Relaxed structures from a DFT study of Mg on Si's site at the perfect screw dislocation in Si (Fd-3m)

They can include metastable forms and reference structures, such as a clean host or a free molecule. Learned potentials proposed many of the starting structures, and made any amorphous part.

The defect in the dipole's cell (MgSi575, charge +2), relaxed in r2SCAN:
576
Lattice="20.3435 -18.8596 1.9249 19.8426 18.8596 -1.9245 0 0 15.3992" pbc="T T T"
Si 28.891 9.823 -0.952
Si 13.282 8.962 -0.702
Si 26.66 9.073 -0.735
Si 13.276 6.605 -0.632
Si 15.5 9.769 -0.558
Si 24.406 13.013 -0.576
Si 17.765 5.874 -0.468
Si 24.449 5.921 -0.539
Si 19.983 6.68 -0.457
Si 19.973 9.039 -0.499
Si 22.194 9.843 -0.54
Si 15.497 12.129 -0.526
Si 22.185 12.204 -0.486
Si 17.714 12.932 -0.446
Si 17.794 3.518 -0.327
Si 17.688 15.289 -0.31
Si 19.899 16.103 -0.288
Si 13.569 -0.451 0.045
Si 15.736 0.361 -0.033
Si 39.025 0.385 0.014
Si 19.825 18.456 -0.039
Si 5.584 0.439 0.084
Si 32.24 0.44 0.132
Si 24.67 -3.5 0.383
Si 13.502 -2.81 0.361
Si 5.479 2.783 0.362
Si 34.537 3.508 0.417
Si 26.905 -2.711 0.526
Si 11.315 -3.696 0.646
Si 29.026 0.604 0.572
Si 32.299 2.759 0.601
Si 7.712 3.504 0.611
Si 11.305 -6.015 0.722
Si 7.706 5.878 0.703
Si 29.147 -6.677 0.824
Si 30.021 6.687 0.857
Si 30.021 9.045 0.927
Si 9.052 -6.678 1.047
Si 9.923 6.642 1.047
Si 9.926 9.005 0.962
Si 31.363 -5.913 1.174
Si 27.774 6.009 1.169
Si 12.161 9.746 1.186
Si 25.543 9.856 1.233
Si 31.345 -3.536 1.254
Si 12.202 2.674 1.345
Si 27.763 3.681 1.256
Si 14.411 5.836 1.335
Si 25.54 12.221 1.299
Si 6.756 -2.662 1.379
Si 16.631 6.64 1.433
Si 23.327 6.704 1.394
Si 16.625 8.999 1.381
Si 23.318 9.065 1.367
Si 18.845 9.803 1.426
Si 14.375 12.91 1.389
Si 4.537 -3.483 1.502
Si 33.568 -2.796 1.53
Si 25.586 2.786 1.519
Si 14.424 3.479 1.487
Si 21.108 5.902 1.472
Si 18.835 12.16 1.471
Si 21.051 12.967 1.462
Si 10.28 -0.548 1.605
Si 18.922 2.734 1.628
Si 21.134 3.544 1.602
Si 21.021 15.322 1.607
Si 25.61 0.42 1.797
Si 16.789 -0.43 1.945
Si 23.412 -0.387 1.883
Si 33.474 -0.448 1.892
Si 2.176 0.415 1.91
Si 12.402 0.352 1.882
Si 18.998 0.383 1.889
Si 35.701 0.37 1.943
Si 6.668 -0.339 2.03
Si 19.142 -16.123 2.192
Si 21.356 -15.309 2.209
Si 21.293 -3.536 2.2
Si 16.836 -2.783 2.183
Si 23.508 -2.728 2.243
Si 21.341 -12.952 2.339
Si 19.095 -6.693 2.338
Si 21.315 -5.892 2.346
Si 14.622 -3.583 2.289
Si 35.651 2.714 2.291
Si 4.353 3.571 2.288
Si 16.887 -12.206 2.385
Si 23.561 -12.151 2.411
Si 16.879 -9.847 2.431
Si 23.565 -9.792 2.44
Si 19.102 -9.051 2.386
Si 14.633 -5.938 2.423
Si 14.66 -12.993 2.482
Si 25.796 -6.631 2.505
Si 10.149 -2.77 2.514
Si 12.416 -9.08 2.63
Si 25.785 -8.988 2.575
Si 12.416 -6.732 2.634
Si 28.057 -3.501 2.571
Si 31.155 3.551 2.618
Si 28.033 -5.871 2.694
Si 8.809 2.863 2.656
Si 31.151 5.904 2.729
Si 8.703 0.559 2.935
Si 28.891 9.841 2.906
Si 7.93 -5.861 3.037
Si 28.816 0.629 3.01
Si 11.059 5.839 3.037
Si 32.51 -6.763 3.094
Si 28.906 2.94 3.136
Si 26.658 6.734 3.146
Si 26.659 9.09 3.137
Si 7.939 -3.492 3.157
Si 30.26 -2.768 3.206
Si 11.058 3.475 3.182
Si 13.285 6.616 3.223
Si 13.283 8.975 3.151
Si 24.443 5.932 3.316
Si 19.969 9.032 3.349
Si 15.503 9.774 3.293
Si 22.19 9.837 3.307
Si 15.497 12.133 3.323
Si 24.402 13.002 3.263
Si 34.702 -3.589 3.447
Si 24.459 3.572 3.44
Si 17.759 5.866 3.379
Si 19.978 6.674 3.388
Si 22.182 12.196 3.362
Si 17.714 12.936 3.405
Si 3.386 -2.718 3.483
Si 15.567 2.696 3.467
Si 22.25 2.767 3.547
Si 17.784 3.509 3.518
Si 17.689 15.292 3.543
Si 36.914 -2.787 3.557
Si 19.898 16.105 3.567
Si 26.766 -0.341 3.741
Si 3.23 -0.378 3.824
Si 20.121 -0.403 3.832
Si 36.868 -0.433 3.814
Si 15.61 0.354 3.824
Si 22.318 0.414 3.789
Si 39.073 0.384 3.85
Si 19.83 18.455 3.841
Si 13.383 -0.457 3.927
Si 5.396 0.435 3.899
Si 32.516 0.375 3.924
Si 22.484 -16.095 4.108
Si 17.958 -3.564 4.121
Si 20.17 -2.753 4.094
Si 18.029 -15.34 4.153
Si 24.647 -3.488 4.232
Si 13.49 -2.8 4.209
Si 30.417 -0.565 4.194
Si 5.466 2.792 4.213
Si 18.006 -12.982 4.289
Si 24.683 -12.935 4.337
Si 20.227 -12.179 4.275
Si 20.222 -9.82 4.313
Si 15.759 -6.715 4.336
Si 22.443 -6.658 4.295
Si 17.978 -5.919 4.258
Si 34.522 3.501 4.276
Si 15.762 -9.071 4.373
Si 22.445 -9.018 4.351
Si 24.666 -5.853 4.388
Si 26.869 -2.674 4.35
Si 32.302 2.701 4.427
Si 13.545 -12.217 4.455
Si 26.906 -12.155 4.506
Si 13.542 -9.866 4.512
Si 26.91 -9.801 4.515
Si 11.256 -3.519 4.461
Si 7.652 3.679 4.496
Si 11.265 -5.893 4.559
Si 7.666 5.997 4.566
Si 29.152 -6.697 4.679
Si 30.013 6.688 4.712
Si 29.14 -9.055 4.759
Si 9.93 9.011 4.811
Si 30.017 9.045 4.778
Si 9.047 -6.656 4.905
Si 9.919 6.655 4.891
Si 31.403 -6.031 5.003
Si 27.786 5.947 5.04
Si 31.413 -3.708 5.072
Si 27.782 3.591 5.136
Si 12.164 9.748 5.051
Si 25.527 9.88 5.085
Si 6.763 -2.694 5.201
Si 12.214 2.644 5.224
Si 14.412 5.823 5.187
Si 23.317 6.708 5.247
Si 16.626 8.995 5.232
Si 23.312 9.068 5.218
Si 25.526 12.234 5.153
Si 14.382 12.904 5.248
Si 4.541 -3.5 5.342
Si 14.435 3.461 5.345
Si 21.1 5.905 5.322
Si 16.633 6.635 5.284
Si 18.847 9.802 5.277
Si 18.837 12.161 5.322
Si 21.057 12.969 5.312
Si 33.593 -2.813 5.385
Si 25.572 2.796 5.372
Si 8.68 0.529 5.457
Si 18.913 2.736 5.475
Si 21.123 3.549 5.453
Si 21.026 15.327 5.458
Si 25.639 0.444 5.643
Si 33.664 -0.455 5.748
Si 6.557 -0.372 5.738
Si 16.791 -0.432 5.747
Si 23.433 -0.373 5.741
Si 18.984 0.384 5.713
Si 2.19 0.413 5.811
Si 35.826 0.362 5.799
Si 12.301 0.322 5.878
Si 19.16 -16.125 6.04
Si 16.829 -2.782 6.024
Si 21.371 -15.315 6.056
Si 14.617 -3.586 6.135
Si 21.291 -3.531 6.053
Si 23.503 -2.717 6.099
Si 35.674 2.705 6.129
Si 4.352 3.57 6.144
Si 21.35 -12.959 6.188
Si 16.886 -12.204 6.238
Si 19.101 -9.048 6.239
Si 19.096 -6.691 6.192
Si 21.315 -5.888 6.198
Si 14.664 -13.001 6.341
Si 23.57 -12.159 6.26
Si 16.88 -9.847 6.284
Si 23.565 -9.802 6.289
Si 25.787 -6.661 6.348
Si 14.633 -5.941 6.265
Si 25.791 -9.023 6.418
Si 12.408 -6.717 6.438
Si 28.01 -3.52 6.385
Si 8.815 2.751 6.364
Si 12.408 -9.073 6.455
Si 28.012 -5.885 6.533
Si 10.16 -2.88 6.507
Si 31.122 3.499 6.454
Si 31.136 5.868 6.567
Si 30.362 -0.596 6.678
Si 10.264 -0.575 6.783
Si 28.887 9.834 6.755
Si 7.913 -5.855 6.897
Si 30.253 -2.909 6.914
Si 11.041 5.837 6.88
Si 32.515 -6.765 6.973
Si 7.91 -3.491 7.036
Si 28.896 2.807 7.037
Si 11.026 3.47 7.004
Si 26.642 6.757 6.968
Si 13.286 8.952 6.999
Si 26.65 9.1 6.973
Si 13.279 6.598 7.07
Si 15.502 9.766 7.144
Si 24.407 13.01 7.127
Si 17.767 5.874 7.234
Si 24.436 5.936 7.165
Si 19.986 6.679 7.245
Si 19.973 9.037 7.203
Si 22.194 9.842 7.162
Si 15.498 12.125 7.18
Si 22.185 12.203 7.216
Si 34.71 -3.6 7.305
Si 3.401 -2.721 7.33
Si 15.588 2.703 7.33
Si 24.45 3.579 7.294
Si 17.713 12.931 7.258
Si 36.917 -2.789 7.416
Si 22.241 2.77 7.395
Si 17.798 3.519 7.377
Si 17.683 15.288 7.4
Si 19.893 16.102 7.418
Si 32.382 0.316 7.611
Si 22.277 0.415 7.625
Si 3.349 -0.379 7.695
Si 13.577 -0.449 7.747
Si 20.079 -0.402 7.677
Si 26.62 -0.386 7.652
Si 36.887 -0.439 7.699
Si 15.747 0.362 7.669
Si 39.065 0.386 7.72
Si 19.811 18.452 7.688
Si 5.577 0.437 7.788
Si 28.713 0.577 7.84
Si 20.159 -2.753 7.944
Si 22.483 -16.094 7.97
Si 18.039 -15.337 7.998
Si 17.948 -3.561 7.97
Si 18.013 -12.982 8.135
Si 20.231 -12.179 8.121
Si 22.438 -6.667 8.144
Si 17.968 -5.918 8.108
Si 24.638 -3.511 8.077
Si 13.505 -2.807 8.062
Si 5.477 2.782 8.063
Si 34.518 3.474 8.104
Si 24.685 -12.935 8.197
Si 20.223 -9.823 8.16
Si 15.753 -9.075 8.223
Si 22.444 -9.024 8.199
Si 15.748 -6.717 8.187
Si 24.659 -5.87 8.232
Si 26.853 -2.705 8.204
Si 32.3 2.65 8.229
Si 13.526 -12.218 8.301
Si 11.318 -3.693 8.347
Si 7.71 3.503 8.31
Si 26.901 -12.139 8.403
Si 13.525 -9.854 8.358
Si 26.906 -9.79 8.39
Si 11.306 -6.011 8.424
Si 7.705 5.877 8.402
Si 29.146 -6.693 8.52
Si 29.142 -9.053 8.609
Si 30.015 6.683 8.555
Si 30.021 9.042 8.627
Si 9.052 -6.67 8.75
Si 9.921 6.641 8.746
Si 9.924 9.003 8.66
Si 31.375 -5.965 8.849
Si 31.373 -3.614 8.908
Si 27.755 3.702 8.935
Si 27.763 6.02 8.867
Si 12.161 9.74 8.884
Si 25.543 9.858 8.948
Si 12.203 2.676 9.047
Si 14.412 5.839 9.04
Si 25.541 12.223 9.007
Si 6.756 -2.662 9.081
Si 16.633 6.641 9.135
Si 23.327 6.708 9.106
Si 16.625 8.999 9.085
Si 23.318 9.067 9.073
Si 18.845 9.802 9.128
Si 14.369 12.906 9.094
Si 4.537 -3.485 9.204
Si 33.575 -2.815 9.227
Si 25.576 2.794 9.214
Si 14.426 3.481 9.19
Si 21.109 5.903 9.179
Si 18.834 12.16 9.175
Si 21.05 12.966 9.164
Si 10.284 -0.546 9.305
Si 18.926 2.735 9.336
Si 21.138 3.545 9.316
Si 21.019 15.322 9.311
Si 33.506 -0.465 9.528
Si 25.494 0.431 9.511
Si 23.335 -0.384 9.599
Si 2.166 0.41 9.627
Si 12.406 0.354 9.583
Si 19.004 0.385 9.609
Si 35.712 0.356 9.618
Si 16.795 -0.429 9.656
Si 6.666 -0.338 9.732
Si 19.154 -16.122 9.894
Si 21.363 -15.308 9.91
Si 21.286 -3.54 9.901
Si 16.838 -2.782 9.887
Si 23.495 -2.726 9.944
Si 21.345 -12.953 10.04
Si 19.091 -6.698 10.038
Si 21.309 -5.896 10.046
Si 14.623 -3.582 9.991
Si 35.65 2.701 9.976
Si 4.35 3.567 9.99
Si 16.879 -12.217 10.082
Si 23.562 -12.154 10.111
Si 16.875 -9.857 10.13
Si 23.563 -9.796 10.139
Si 19.097 -9.056 10.086
Si 14.633 -5.938 10.124
Si 14.656 -13.02 10.175
Si 25.787 -6.644 10.199
Si 28.028 -3.522 10.231
Si 10.151 -2.768 10.215
Si 12.414 -9.081 10.329
Si 25.781 -8.996 10.272
Si 12.417 -6.733 10.335
Si 28.759 0.588 10.273
Si 31.157 3.492 10.263
Si 28.02 -5.885 10.38
Si 8.807 2.866 10.356
Si 31.154 5.857 10.403
Si 8.704 0.561 10.633
Si 28.893 9.837 10.605
Si 7.93 -5.858 10.74
Si 11.057 5.844 10.738
Si 32.508 -6.772 10.792
Si 30.252 -2.856 10.8
Si 28.92 2.857 10.757
Si 26.666 9.074 10.849
Si 7.941 -3.49 10.858
Si 11.056 3.478 10.882
Si 13.282 6.625 10.926
Si 26.673 6.711 10.862
Si 13.277 8.987 10.859
Si 24.45 5.928 11.025
Si 15.501 9.776 10.995
Si 22.19 9.837 11.011
Si 15.491 12.134 11.028
Si 24.403 13.003 10.968
Si 17.759 5.867 11.082
Si 19.978 6.674 11.093
Si 19.97 9.033 11.051
Si 22.183 12.197 11.063
Si 17.709 12.937 11.106
Si 34.681 -3.595 11.16
Si 3.385 -2.719 11.186
Si 15.568 2.697 11.17
Si 17.785 3.509 11.222
Si 24.48 3.57 11.15
Si 17.678 15.296 11.245
Si 36.892 -2.789 11.265
Si 26.807 -0.344 11.35
Si 22.267 2.764 11.259
Si 19.89 16.105 11.268
Si 30.348 -0.6 11.364
Si 3.23 -0.379 11.532
Si 36.786 -0.439 11.544
Si 32.451 0.349 11.532
Si 15.612 0.355 11.53
Si 22.336 0.414 11.538
Si 19.81 18.456 11.545
Si 13.384 -0.456 11.63
Si 20.135 -0.399 11.561
Si 5.396 0.435 11.603
Si 39.016 0.376 11.575
Si 22.481 -16.098 11.813
Si 18.022 -15.345 11.849
Si 17.962 -3.565 11.824
Si 20.176 -2.753 11.802
Si 24.66 -3.49 11.921
Si 13.491 -2.8 11.91
Si 5.465 2.793 11.915
Si 18.004 -12.986 11.985
Si 24.681 -12.937 12.038
Si 20.224 -12.182 11.973
Si 20.221 -9.822 12.012
Si 15.759 -6.719 12.036
Si 22.443 -6.659 11.992
Si 17.978 -5.921 11.959
Si 26.883 -2.675 12.032
Si 34.508 3.487 11.96
Si 13.539 -12.233 12.143
Si 15.759 -9.078 12.071
Si 22.443 -9.021 12.051
Si 24.666 -5.857 12.082
Si 32.288 2.678 12.1
Si 26.904 -12.158 12.207
Si 13.54 -9.879 12.207
Si 26.906 -9.804 12.214
Si 11.257 -3.52 12.161
Si 7.652 3.681 12.197
Si 11.265 -5.894 12.258
Si 7.666 6 12.268
Si 29.144 -6.698 12.37
Si 30.026 6.663 12.392
Si 29.135 -9.057 12.457
Si 9.927 9.021 12.513
Si 30.02 9.027 12.469
Si 9.048 -6.659 12.606
Si 9.918 6.662 12.592
Si 31.39 -6.029 12.69
Si 27.824 5.866 12.736
Si 31.358 -3.706 12.757
Si 27.851 3.475 12.831
Si 12.155 9.774 12.757
Si 25.532 9.873 12.788
Si 6.765 -2.693 12.901
Si 12.211 2.645 12.923
Si 14.409 5.827 12.887
Si 16.624 8.997 12.932
Si 23.315 9.066 12.92
Si 25.528 12.229 12.856
Si 14.372 12.912 12.948
Si 4.543 -3.499 13.043
Si 14.431 3.464 13.043
Si 21.104 5.905 13.025
Si 16.63 6.636 12.984
Si 23.322 6.705 12.951
Si 18.845 9.803 12.976
Si 18.837 12.163 13.019
Si 21.056 12.97 13.011
Si 33.535 -2.827 13.093
Si 25.616 2.772 13.074
Si 8.683 0.531 13.154
Si 18.918 2.736 13.178
Si 21.131 3.547 13.156
Si 21.029 15.329 13.154
Si 6.563 -0.371 13.437
Si 18.986 0.383 13.428
Si 25.81 0.431 13.353
Si 33.427 -0.474 13.482
Si 16.793 -0.433 13.455
Si 23.549 -0.374 13.462
Si 35.663 0.349 13.538
Si 2.178 0.412 13.513
Si 12.297 0.322 13.576
Si 19.142 -16.13 13.742
Si 16.831 -2.784 13.725
Si 21.358 -15.324 13.757
Si 14.618 -3.588 13.835
Si 21.312 -3.525 13.754
Si 23.536 -2.719 13.802
Si 35.636 2.702 13.831
Si 4.348 3.57 13.845
Si 21.342 -12.965 13.888
Si 16.879 -12.211 13.933
Si 19.101 -9.049 13.937
Si 19.101 -6.689 13.892
Si 21.323 -5.885 13.898
Mg 30.201 -0.504 13.905
Si 14.657 -13.012 14.031
Si 23.563 -12.167 13.961
Si 16.878 -9.85 13.982
Si 23.559 -9.81 13.989
Si 25.777 -6.676 14.043
Si 14.633 -5.944 13.964
Si 25.783 -9.036 14.119
Si 12.408 -6.723 14.136
Si 28.011 -3.548 14.077
Si 8.816 2.752 14.064
Si 12.409 -9.081 14.15
Si 27.996 -5.907 14.229
Si 10.159 -2.88 14.206
Si 31.156 3.516 14.157
Si 31.146 5.881 14.263
Si 10.262 -0.575 14.482
Si 7.914 -5.857 14.596
Si 30.224 -2.952 14.621
Si 11.04 5.84 14.579
Si 32.495 -6.727 14.683
Si 7.911 -3.492 14.736
Si 11.026 3.472 14.703
Si 26.664 6.719 14.653
Si 28.975 2.752 14.804
Si 34.688 -3.591 15.003
Si 3.403 -2.718 15.026
Si 15.584 2.702 15.025
Si 24.473 3.562 14.986
Si 36.899 -2.788 15.115
Si 22.258 2.763 15.092
Si 22.332 0.408 15.319
Si 3.357 -0.375 15.386
Si 20.113 -0.402 15.375
Si 26.906 -0.378 15.39
Si 36.823 -0.437 15.396
Si 20.17 -2.753 15.642
Si 22.477 -16.093 15.67
Si 18.017 -15.349 15.697
Si 17.954 -3.559 15.668
Si 18 -12.988 15.834
Si 20.222 -12.184 15.819
Si 22.447 -6.66 15.845
Si 17.973 -5.916 15.807
Si 24.684 -12.933 15.898
Si 20.221 -9.824 15.86
Si 15.756 -9.072 15.921
Si 22.444 -9.022 15.899
Si 15.751 -6.714 15.886
Si 24.673 -5.865 15.932
Si 13.535 -12.212 15.996
Si 26.901 -12.136 16.105
Si 13.528 -9.849 16.055
Si 26.907 -9.785 16.092
Si 29.143 -9.042 16.313
